L21 Ru₂VGe by PBE → net magnetic moment 0.25 μB/atom
Na₃YZnS₄ [R3m, No. 160] by r2SCAN+rVV10 → formation energy -1.53 eV/atom